Calculated properties

an isolated slab with 8 metal-atom layers built from bulk P42/nmc Hf₀.₅Zr₀.₅O₂ in the (001) orientation (Miller indices referred to a 3.6 × 3.6 × 5.2 Å cell, alternating Hf and Zr planes, 2 H₂O adsorbed per 26 Å² cell on each surface) was studied in one-shot HSE06 on r2SCAN+rVV10 orbitals and geometries (remark: not checked against measurements; it may have no barrier to the lower form; only metastable), where its total energy referenced to the bulk monoclinic (P21/c) crystal and isolated H₂O molecules at T = 0 K equals 150.0 meV per cation.